First-principles data

* a 2-atom Mn cluster on bare AlN(10-10), lowest form found, unreacted with the surface: rev-vdW-DF2 (remark: the same calculation in r2SCAN+rVV10 missed its lab check) energy gain per atom on clustering of isolated adatoms (positive if clustering is favourable) 0.29 eV, adatom detachment energy (one atom, final state an isolated adatom) 0.58 eV, E$_{b}$/n relative to isolated gas-phase atoms (positive = bound) 2.39 eV
* monolayer MoS$_{2}$ with an adsorbed Sb_4 cluster, lowest form found, unreacted with the surface: rev-vdW-DF2 (remark: the same calculation in r2SCAN+rVV10 missed its lab check) energy gain per atom on clustering of isolated adatoms (positive if clustering is favourable) 2.08 eV, adatom detachment energy (one atom, final state an isolated adatom) 3.41 eV, E$_{b}$/n relative to isolated gas-phase atoms (positive = bound) 2.58 eV, energy required to break up into separate 2- and 2-atom clusters on the surface 2.91 eV
* adsorbed Ta3 cluster on the basal plane of monolayer 1T-HfS$_{2}$, lowest form found, unreacted with the surface: r2SCAN+rVV10 (remark: this method missed its lab check; a much lower form may have been missed; rests on an intact structure that is metastable against reacting with the surface) energy gain per atom on clustering of isolated adatoms (positive if clustering is favourable) 0.10 eV, adatom detachment energy (one atom, final state an isolated adatom) 1.07 eV, ΔE per atom relative to bulk metal 3.03 eV, E$_{b}$/n relative to isolated gas-phase atoms (positive = bound) 5.28 eV
* a 3-atom Cu cluster on monolayer h-BN, lowest form found, unreacted with the surface: PBEsol (remark: the same calculation in r2SCAN+rVV10 missed its lab check) energy gain per atom on clustering of isolated adatoms (positive if clustering is favourable) 1.27 eV, adatom detachment energy (one atom, final state an isolated adatom) 1.38 eV, ΔE per atom relative to bulk metal 2.33 eV, E$_{b}$/n relative to isolated gas-phase atoms (positive = bound) 1.74 eV
* monolayer MoSe$_{2}$ with an adsorbed Mo_3 cluster, lowest form found, unreacted with the surface: PBEsol (remark: the same calculation in r2SCAN+rVV10 missed its lab check; rests on an intact structure that is metastable against reacting with the surface; the flat form isn't level) energy gain per atom on clustering of isolated adatoms (positive if clustering is favourable) 2.22 eV, adatom detachment energy (one atom, final state an isolated adatom) 3.21 eV, ΔE per atom relative to bulk metal 3.63 eV, E$_{b}$/n relative to isolated gas-phase atoms (positive = bound) 3.49 eV
* cluster of 6 In atoms on the 2×1-reconstructed Si(100) surface with one H adsorbed on each dimer atom, lowest form found, unreacted with the surface: r2SCAN+rVV10 (remark: this method missed its lab check; a larger cell may hold a lower, longer shape; rests on an intact structure that is metastable against reacting with the surface) energy gain per atom on clustering of isolated adatoms (positive if clustering is favourable) 0.70 eV, adatom detachment energy (one atom, final state an isolated adatom) 1.51 eV, E$_{b}$/n relative to isolated gas-phase atoms (positive = bound) 1.80 eV, energy required to break up into separate 4- and 2-atom clusters on the surface 1.66 eV, energy required to break up into separate 3- and 3-atom clusters on the surface 1.70 eV
* cluster of 5 Rh atoms on the bare TaC(100) surface, lowest form found, unreacted with the surface: r2SCAN+rVV10 (remark: this method missed its lab check; a larger cell may hold a lower, longer shape) energy gain per atom on clustering of isolated adatoms (positive if clustering is favourable) 0.49 eV, adatom detachment energy (one atom, final state an isolated adatom) 0.58 eV, ΔE per atom relative to bulk metal 0.57 eV, E$_{b}$/n relative to isolated gas-phase atoms (positive = bound) 5.22 eV, energy required to break up into separate 3- and 2-atom clusters on the surface 0.50 eV
* supported Cu5 cluster on SiO$_{2}$(101) in the α-cristobalite phase, terminated with 4.9 Si-H groups/nm², lowest form found, unreacted with the surface: PBEsol (remark: the same calculation in r2SCAN+rVV10 missed its lab check; rests on an intact structure that is metastable against reacting with the surface; the program warned about an electronic state; a cluster changed between flat and heaped in this method; the flat form may be barely stable, or a saddle; the flat form isn't level) energy gain per atom on clustering of isolated adatoms (positive if clustering is favourable) 2.09 eV, adatom detachment energy (one atom, final state an isolated adatom) 2.56 eV, ΔE per atom relative to bulk metal 1.77 eV, E$_{b}$/n relative to isolated gas-phase atoms (positive = bound) 2.31 eV, energy required to break up into separate 3- and 2-atom clusters on the surface 2.63 eV
* Ag_6 on clean β-Mo$_{2}$N(001), lowest form found, unreacted with the surface: PBEsol (remark: the same calculation in r2SCAN+rVV10 missed its lab check) energy gain per atom on clustering of isolated adatoms (positive if clustering is favourable) 0.04 eV, adatom detachment energy (one atom, final state an isolated adatom) -0.43 eV, ΔE per atom relative to bulk metal 0.15 eV, E$_{b}$/n relative to isolated gas-phase atoms (positive = bound) 2.94 eV, energy required to break up into separate 3- and 3-atom clusters on the surface 0.74 eV
* Rh3/Rh(111), lowest form found, unreacted with the surface: RPBE (remark: the same calculation in r2SCAN+rVV10 missed its lab check) energy gain per atom on clustering of isolated adatoms (positive if clustering is favourable) 0.46 eV, adatom detachment energy (one atom, final state an isolated adatom) 0.84 eV, ΔE per atom relative to bulk metal 0.88 eV, E$_{b}$/n relative to isolated gas-phase atoms (positive = bound) 4.10 eV
* cluster of 3 Ag atoms on the bare InP(110) surface, lowest form found, unreacted with the surface: rev-vdW-DF2 (remark: the same calculation in r2SCAN+rVV10 missed its lab check) energy gain per atom on clustering of isolated adatoms (positive if clustering is favourable) 0.40 eV, adatom detachment energy (one atom, final state an isolated adatom) 0.23 eV, ΔE per atom relative to bulk metal 0.67 eV, E$_{b}$/n relative to isolated gas-phase atoms (positive = bound) 2.10 eV
* adsorbed Mo2 cluster on the basal plane of monolayer 1T-PtSe$_{2}$, lowest form found, unreacted with the surface: HSE06+D3(BJ)//r2SCAN+rVV10 (remark: the same calculation in r2SCAN+rVV10 missed its lab check; rests on an intact structure that is metastable against reacting with the surface; the program warned about an electronic state) energy gain per atom on clustering of isolated adatoms (positive if clustering is favourable) 0.73 eV, adatom detachment energy (one atom, final state an isolated adatom) 1.45 eV
* a 2-atom Ru cluster on TiN(111), with a full layer of O in the places of the next N, and H on one O in three, lowest form found, unreacted with the surface: r2SCAN+rVV10 (remark: this method missed its lab check; rests on an intact structure that is metastable against reacting with the surface; an idealized termination) energy gain per atom on clustering of isolated adatoms (positive if clustering is favourable) 0.78 eV, adatom detachment energy (one atom, final state an isolated adatom) 1.56 eV, ΔE per atom relative to bulk metal 4.18 eV, E$_{b}$/n relative to isolated gas-phase atoms (positive = bound) 2.49 eV
* adsorbed Ir2 cluster on the basal plane of monolayer 1T-SnS$_{2}$, lowest form found, including any reaction with the surface: r2SCAN+rVV10 (remark: this method missed its lab check; it reacts with the surface, and a lower structure may well be missing) energy gain per atom on clustering of isolated adatoms (positive if clustering is favourable) 0.85 eV, ΔE per atom relative to bulk metal 1.05 eV, E$_{b}$/n relative to isolated gas-phase atoms (positive = bound) 6.53 eV
* Bi4 cluster on Cu(100), lowest form found, unreacted with the surface: RPBE (remark: the same calculation in r2SCAN+rVV10 missed its lab check) energy gain per atom on clustering of isolated adatoms (positive if clustering is favourable) 0.14 eV, adatom detachment energy (one atom, final state an isolated adatom) 0.31 eV, E$_{b}$/n relative to isolated gas-phase atoms (positive = bound) 2.81 eV, energy required to break up into separate 2- and 2-atom clusters on the surface 0.13 eV
* Ag_4 on clean β-Si$_{3}$N$_{4}$(0001), lowest form found, unreacted with the surface: PBEsol (remark: the same calculation in r2SCAN+rVV10 missed its lab check; the surface is metastable, as it has a lower form) energy gain per atom on clustering of isolated adatoms (positive if clustering is favourable) 0.22 eV, adatom detachment energy (one atom, final state an isolated adatom) 0.39 eV, ΔE per atom relative to bulk metal 0.45 eV, E$_{b}$/n relative to isolated gas-phase atoms (positive = bound) 2.64 eV, energy required to break up into separate 2- and 2-atom clusters on the surface 0.27 eV
* monolayer WSe$_{2}$ with an adsorbed Ta_3 cluster, lowest form found, unreacted with the surface: r2SCAN+rVV10 (remark: this method missed its lab check; rests on an intact structure that is metastable against reacting with the surface) energy gain per atom on clustering of isolated adatoms (positive if clustering is favourable) 2.25 eV, adatom detachment energy (one atom, final state an isolated adatom) 4.25 eV
* Au_6 on Ru(0001)-(2×2)-O (0.25 ML, hcp sites), lowest form found, unreacted with the surface: RPBE (remark: the same calculation in r2SCAN+rVV10 missed its lab check; a larger cell may hold a lower, longer shape) energy gain per atom on clustering of isolated adatoms (positive if clustering is favourable) 0.06 eV, adatom detachment energy (one atom, final state an isolated adatom) 0.05 eV, ΔE per atom relative to bulk metal 0.26 eV, E$_{b}$/n relative to isolated gas-phase atoms (positive = bound) 2.20 eV, energy required to break up into separate 4- and 2-atom clusters on the surface 0.03 eV, energy required to break up into separate 3- and 3-atom clusters on the surface -0.06 eV
* a 4-atom Co cluster on graphene, lowest form found, unreacted with the surface: r2SCAN+rVV10 (remark: this method missed its lab check) energy gain per atom on clustering of isolated adatoms (positive if clustering is favourable) 1.43 eV, adatom detachment energy (one atom, final state an isolated adatom) 1.97 eV, E$_{b}$/n relative to isolated gas-phase atoms (positive = bound) 2.24 eV, energy required to break up into separate 2- and 2-atom clusters on the surface 1.98 eV
* a 5-atom Ti cluster on bare GaN(10-10), lowest form found, unreacted with the surface: rev-vdW-DF2 (remark: the same calculation in r2SCAN+rVV10 missed its lab check; rests on an intact structure that is metastable against reacting with the surface; the flat form isn't level) energy gain per atom on clustering of isolated adatoms (positive if clustering is favourable) -0.08 eV, adatom detachment energy (one atom, final state an isolated adatom) -0.39 eV, ΔE per atom relative to bulk metal 0.61 eV, E$_{b}$/n relative to isolated gas-phase atoms (positive = bound) 4.78 eV
* a 2-atom Mo cluster on Si0.5Ge0.5(100)-(2×1), with one H on each dimer atom, lowest form found, including any reaction with the surface: rev-vdW-DF2 (remark: the same calculation in r2SCAN+rVV10 missed its lab check; an atom lies within the surface; includes the cost of raising sunken adatoms to the surface; it reacts with the surface, and a lower structure may well be missing) energy gain per atom on clustering of isolated adatoms (positive if clustering is favourable) 1.17 eV
* a 2-atom Ti cluster on 4H-SiC(0001), with one H on each top Si atom, lowest form found, including any reaction with the surface: PBEsol (remark: the same calculation in r2SCAN+rVV10 missed its lab check; it reacts with the surface, and a lower structure may well be missing) energy gain per atom on clustering of isolated adatoms (positive if clustering is favourable) 1.60 eV, ΔE per atom relative to bulk metal 1.76 eV, E$_{b}$/n relative to isolated gas-phase atoms (positive = bound) 4.06 eV
* a 4-atom Rh cluster on Pt(111), lowest form found, unreacted with the surface: r2SCAN+rVV10 (remark: this method missed its lab check; includes a change of the slab's own moment; the program warned about an electronic state) energy gain per atom on clustering of isolated adatoms (positive if clustering is favourable) 0.62 eV, adatom detachment energy (one atom, final state an isolated adatom) 0.82 eV, ΔE per atom relative to bulk metal 1.01 eV, E$_{b}$/n relative to isolated gas-phase atoms (positive = bound) 4.78 eV, energy required to break up into separate 2- and 2-atom clusters on the surface 1.05 eV
* a 6-atom Ir cluster on Co(0001), lowest form found, unreacted with the surface: r2SCAN+rVV10 (remark: this method missed its lab check; a larger cell may hold a lower, longer shape) energy gain per atom on clustering of isolated adatoms (positive if clustering is favourable) 0.69 eV, ΔE per atom relative to bulk metal 1.04 eV, E$_{b}$/n relative to isolated gas-phase atoms (positive = bound) 6.54 eV, energy required to break up into separate 3- and 3-atom clusters on the surface 2.32 eV
* W6 cluster on Ir(111), lowest form found, unreacted with the surface: r2SCAN+rVV10 (remark: this method missed its lab check; a larger cell may hold a lower, longer shape) energy gain per atom on clustering of isolated adatoms (positive if clustering is favourable) 0.39 eV, adatom detachment energy (one atom, final state an isolated adatom) 0.65 eV, ΔE per atom relative to bulk metal 1.30 eV, E$_{b}$/n relative to isolated gas-phase atoms (positive = bound) 7.06 eV, energy required to break up into separate 4- and 2-atom clusters on the surface 1.66 eV, energy required to break up into separate 3- and 3-atom clusters on the surface 0.80 eV
* a 4-atom Mn cluster on W(110), lowest form found, unreacted with the surface: RPBE (remark: the same calculation in r2SCAN+rVV10 missed its lab check) energy gain per atom on clustering of isolated adatoms (positive if clustering is favourable) 0.18 eV, adatom detachment energy (one atom, final state an isolated adatom) 0.27 eV, E$_{b}$/n relative to isolated gas-phase atoms (positive = bound) 3.23 eV, energy required to break up into separate 2- and 2-atom clusters on the surface 0.34 eV
* 6-atom Pt nanocluster on the clean (10-10) face of wurtzite-type ZnO, lowest form found, unreacted with the surface: rev-vdW-DF2 (remark: the same calculation in r2SCAN+rVV10 missed its lab check; rests on an intact structure that is metastable against reacting with the surface) energy gain per atom on clustering of isolated adatoms (positive if clustering is favourable) 1.45 eV, adatom detachment energy (one atom, final state an isolated adatom) 2.00 eV, ΔE per atom relative to bulk metal 1.44 eV, energy required to break up into separate 4- and 2-atom clusters on the surface 2.96 eV, energy required to break up into separate 3- and 3-atom clusters on the surface 2.48 eV
* Mn_3/m-HfO$_{2}$(-111) (clean surface), lowest form found, unreacted with the surface: PBEsol (remark: the same calculation in r2SCAN+rVV10 missed its lab check; rests on an intact structure that is metastable against reacting with the surface) energy gain per atom on clustering of isolated adatoms (positive if clustering is favourable) 0.66 eV, adatom detachment energy (one atom, final state an isolated adatom) 1.10 eV
* Sb_6 on clean α-Al$_{2}$O$_{3}$(0001), lowest form found, unreacted with the surface: PBEsol (remark: the same calculation in r2SCAN+rVV10 missed its lab check) energy gain per atom on clustering of isolated adatoms (positive if clustering is favourable) 1.64 eV, adatom detachment energy (one atom, final state an isolated adatom) 2.26 eV, E$_{b}$/n relative to isolated gas-phase atoms (positive = bound) 2.81 eV, energy required to break up into separate 4- and 2-atom clusters on the surface 1.00 eV, energy required to break up into separate 3- and 3-atom clusters on the surface 1.37 eV
* 2-atom bismuth nucleus on clean θ-TaN(0001) (Ta-terminated), lowest form found, unreacted with the surface: PBEsol (remark: the same calculation in r2SCAN+rVV10 missed its lab check) energy gain per atom on clustering of isolated adatoms (positive if clustering is favourable) -0.18 eV, adatom detachment energy (one atom, final state an isolated adatom) -0.35 eV, E$_{b}$/n relative to isolated gas-phase atoms (positive = bound) 4.78 eV
* Ru2 cluster on Ta(110), lowest form found, unreacted with the surface: PBEsol (remark: the same calculation in r2SCAN+rVV10 missed its lab check) energy gain per atom on clustering of isolated adatoms (positive if clustering is favourable) -0.10 eV, adatom detachment energy (one atom, final state an isolated adatom) -0.20 eV, ΔE per atom relative to bulk metal 0.14 eV, E$_{b}$/n relative to isolated gas-phase atoms (positive = bound) 7.63 eV
* monolayer WS$_{2}$ with an adsorbed Ru_6 cluster, lowest form found, unreacted with the surface: r2SCAN+rVV10 (remark: this method missed its lab check; its magnetic state differs between methods) energy gain per atom on clustering of isolated adatoms (positive if clustering is favourable) 1.48 eV, adatom detachment energy (one atom, final state an isolated adatom) 2.28 eV, ΔE per atom relative to bulk metal 2.67 eV, E$_{b}$/n relative to isolated gas-phase atoms (positive = bound) 4.00 eV, energy required to break up into separate 3- and 3-atom clusters on the surface 4.01 eV